NiPdGeSi [Pm], -2% (100) biaxial strain / PBEsol / a: 5.580 Å / length of lattice vector b: 3.383 Å / c lattice constant: 5.798 Å / density: 8.066 g/cm³ / mean nearest-neighbour distance: 2.357 Å / minimum first-shell distance around Ni: 2.349 Å
TiMoN2 [P-6m2] / PBEsol / a: 2.867 Å / c lattice constant: 5.340 Å / density: 7.508 g/cm³ / mean nearest-neighbour distance: 2.124 Å
LiCuO [Cmme] / PBE / a: 5.683 Å / length of lattice vector b: 6.097 Å / c lattice constant: 4.413 Å / density: 3.757 g/cm³ / mean nearest-neighbour distance: 1.840 Å
ordered ZnS0.5Se0.5 [P-4m2], -0.8% (001) biaxial strain / PBEsol / a: 3.857 Å / c lattice constant: 5.550 Å / density: 4.863 g/cm³ / mean nearest-neighbour distance: 2.355 Å / minimum first-shell distance around Se: 2.420 Å / distance from selenium to the furthest atom in its first coordination sphere: 2.420 Å
InBP2 [P-4m2], +2% biaxial strain in the (001) plane / PBE / a: 3.666 Å / c lattice constant: 5.515 Å / density: 4.201 g/cm³ / mean nearest-neighbour distance: 2.210 Å / minimum first-shell distance around In: 2.508 Å / distance from indium to the furthest atom in its first coordination sphere: 2.508 Å
Gd4Ni3C5 [C2/m] / PBE+U / a: 11.47 Å / length of lattice vector b: 3.722 Å / c lattice constant: 9.348 Å / conventional-cell β: 113.5 °
ScGe2BiSe5 [P3m1] / rev-vdW-DF2 / a: 3.905 Å / c lattice constant: 17.14 Å / density: 5.827 g/cm³ / mean nearest-neighbour distance: 2.695 Å
BiSbSe3, 2D sheet / PBE / a: 4.119 Å / mean nearest-neighbour distance: 2.881 Å / separation of the outermost nuclei along the surface normal: 6.974 Å